DFT-r2SCAN gives a (100) slab of Zr3GeN (Cmcm, #63) (top layer Zr3GeN, then Zr3GeN) a specific surface energy of 2.23 J m-2.
DFT-r2SCAN gives a (121) slab of ZnInCrS4 (Imma, #74) (top layer a half layer of S, then a half layer of Cr, a half layer of S and S) a specific surface energy of 0.62 J m-2.
DFT-r2SCAN gives the (100) surface of HfCoP (Pnma) (ending in P over Co) a specific surface energy of 2.53 J m-2.
DFT-r2SCAN predicts that a (11-20) slab of pabstite (BaSnSi3O9) (top layer a half layer of Si2O4, then O) has a specific surface energy of 1.59 J m-2.
DFT-r2SCAN predicts that a (111) slab of double perovskite Ba2InTaO6 (top layer a half layer of In, then BaO3) has a specific surface energy of 1.66 J m-2.
DFT-r2SCAN predicts that a (010) slab of La2Al2Ge3 (C2/m, #12) (top layer La2Al2Ge3, then La2Al2Ge3) has a specific surface energy of 1.03 J m-2.
DFT-r2SCAN predicts that a (001) slab of Sr2MgTeO6 (C2/m, #12) (top layer a half layer of Mg, then O) has a specific surface energy of 1.40 J m-2.
DFT-r2SCAN predicts that a (10-12) slab of DyCuSi (P6_3/mmc, #194) (top layer CuSi, then 2 Dy) has a specific surface energy of 1.40 J m-2.